At the r2SCAN+rVV10 level, the reaction AlI* + F* + HI(g) → AlI2* + HF(g) at the added Al atom (originally bonded to 5 F) on α-AlF3(01-12) with one added AlF3 unit (1.92 nm² cell) (remark: not checked against measurements; a state may be metastable) shows an energy of reaction for ligand uptake of 0.63 eV.
According to rev-vdW-DF2//r2SCAN+rVV10, the reaction Hf(HCOO)2* + F* + HCOOH(g) → Hf(HCOO)3* + HF(g) at a top Hf atom (originally bonded to 5 F and 1 O) on amorphous HfO2 with 6.7 F per nm² (1.19 nm² cell) (remark: not checked against measurements; a state may be metastable; one patch of a glass that a learned potential made; the surface is metastable, as it has a lower form) has an energy of reaction for ligand uptake of 0.15 eV.
At the HSE06-D3(BJ)//r2SCAN+rVV10 level, the reaction Zr(dmae)* + F* + Hdmae(g) → Zr(dmae)2* + HF(g) (dmae = 2-dimethylaminoethoxide) at a top Zr atom (originally bonded to 6 F) on β-phase ZrF4(100) (1.54 nm² surface cell) (remark: not checked against measurements; a state may be metastable) shows an energy of reaction for ligand uptake of 0.16 eV.
According to rev-vdW-DF2//r2SCAN+rVV10, the reaction HfBr* + F* + SiBr4(g) → HfBr2* + SiFBr3(g) at a top Hf atom (originally bonded to 6 F) on amorphous-phase HfF4 (1.39 nm² surface cell) (remark: not checked against measurements; one site of one small amorphous model) has an energy of reaction for ligand uptake of -0.18 eV.
According to HSE06-D3(BJ)//r2SCAN+rVV10, the reaction Al(CH3COO)* + CH3COOH(g) → Al(CH3COO)2* + H* (on O) at a top Al atom (originally bonded to 3 O) on clean a-Al2O3 (1.11 nm² surface cell) (remark: not checked against measurements; one patch of a glass that a learned potential made) has an energy of reaction for ligand uptake of -2.76 eV.
At the ωB97M-V//r2SCAN+rVV10 level, the reaction Si* + Htfac(g) → Si(tfac)* + H* (on O) (tfac = trifluoroacetylacetonate) at a top Si atom (originally bonded to 4 O) on a-SiO2 with free OH at 1.4 per nm² (1.45 nm² surface cell) (remark: not checked against measurements; one patch of a glass that a learned potential made; the site is in a strained three-membered ring; the surface is metastable, as it has a lower form) shows an energy of reaction for ligand uptake of -1.53 eV.
At the RPBE//r2SCAN+rVV10 level, the reaction In(NMe2)* + F* + Ga(NMe2)3(g) → In(NMe2)2* + GaF(NMe2)2(g) at a top In atom (originally bonded to 3 O and 3 F) on In2O3(111) (bixbyite, Ia-3, fluorinated surface, 3.4 F/nm²) (1.78 nm² surface cell) (remark: not checked against measurements; a state may be metastable) shows an energy of reaction for ligand uptake of 0.88 eV.
According to ωB97M-V//r2SCAN+rVV10, the reaction Zn(CH3)* + F* + CH4(g) → Zn(CH3)2* + HF(g) at a top Zn atom (originally bonded to 5 F) on (110) facet of ZnF2 (1.65 nm² surface cell) (remark: not checked against measurements; a state may be metastable) has an energy of reaction for ligand uptake of 2.82 eV.
At the rev-vdW-DF2//r2SCAN+rVV10 level, the reaction La* + THF(g) → La(THF)* at a top La atom (originally bonded to 9 F) on (0001) facet of LaF3 (1.33 nm² surface cell) (remark: not checked against measurements) shows an energy of reaction for ligand uptake of -0.81 eV.
At the rev-vdW-DF2//r2SCAN+rVV10 level, the reaction Li* + CO(g) → Li(CO)* at a top Li atom (originally bonded to 5 F) on (100) facet of LiF (1.18 nm² surface cell) (remark: not checked against measurements) shows an energy of reaction for ligand uptake of -0.12 eV.
At the RPBE//r2SCAN+rVV10 level, the reaction Zr(NMe2)2* + F* + Ga(NMe2)3(g) → Zr(NMe2)3* + GaF(NMe2)2(g) at a top Zr atom (originally bonded to already come out onto the surface, 6.4 Å from its site, and has 6 F) on fluorinated monoclinic ZrO2(-111) surface at a F coverage of 18.0 nm⁻² (rebuilt surface structure, A_cell = 1.33 nm²) (remark: not checked against measurements; includes a rearrangement of the surface; the surface has many rebuilt forms, and lower ones may exist; the surface is metastable, as it has a lower form) shows an energy of reaction for ligand uptake of 0.22 eV.
At the ωB97M-V//r2SCAN+rVV10 level, the reaction InI* + F* + HI(g) → InI2* + HF(g) at a top In atom (originally bonded to 6 F) on InF3(01-12) (1.17 nm² cell) (remark: not checked against measurements; a state may be metastable) shows an energy of reaction for ligand uptake of -0.01 eV.